First-principles data

K3Na (Fm-3m); PW91 (remark: doubtful: it includes the strain energy of another functional's geometry); alloy formation energy referenced to the Im-3m phases of sodium and potassium: 14.97 meV per atom